Calculated properties

Zn3SnSb3 (R-3) by r2SCAN+rVV10 → V_zz(Zn) -2.01 ×10²¹ V/m², (V_xx − V_yy)/V_zz at the Zn site 0.61, magnitude of C_Q(Zn) 5.93 MHz, Zn NQR frequency ν_NQR (highest line) 1.67 MHz, V_zz(Sn) 1.64 ×10²¹ V/m², (V_xx − V_yy)/V_zz at the Sn site 0.00
pentahydrite (MgSO4·5H2O) by r2SCAN+rVV10 → V_zz(S) 1.45 ×10²¹ V/m², (V_xx − V_yy)/V_zz at the S site 0.62, magnitude of C_Q(S) 2.44 MHz, S NQR frequency ν_NQR (highest line) 1.30 MHz